DFT results

MoNbS4 in P-6m2, neutral Nb-on-Mo antisite, under -1.2% of biaxial strain in the (0001) plane, 24-atom cell
functional: GFN1-xTB (tight binding)
N(E) within ~0.4 eV of E_F: 0.687 states/eV per atom

elemental iron in I4/mmm, under +3% of biaxial strain in the (001) plane
functional: GGA-PBE
unit-cell parameter a: 2.914 Å
c: 2.749 Å

(110) B3 aluminium phosphide surface, 5.8 Å film
functional: rSCAN
electron affinity χ: 5.26 eV

B2 TiRu in Pm-3m, neutral titanium vacancy defect, 32-atom cell, Ti-rich
functional: GGA-PBE
E_form: 3.83 eV